DFT results

formula, symmetry, functional, elastic modulus c11 [GPa], elastic modulus c12 [GPa], elastic modulus c13 [GPa], elastic modulus c22 [GPa], elastic modulus c23 [GPa], elastic modulus c33 [GPa]
Cs2HAsO4·2H2O, "P2_1/c, monoclinic", DFT-r2SCAN, 34.4, 18.3, 22.9, 46.5, 25.0, 36.2